Computed values

Q: What does GGA-PBE give for Pd4Bi3Sb [P-6m2, hexagonal]?
A: The density of states within about 0.2 eV of the Fermi energy is 0.490 states/eV per atom.